DFT results

We ran HSE06 hybrid DFT on rhombohedral Ti2Zr4HfN7 (R3m) and found that its formation energy per atom is -1.8 eV/atom.
We ran HSE06 hybrid DFT on hexagonal SrTe (P6_3/mmc) and found that its formation energy per atom is -1.9 eV/atom.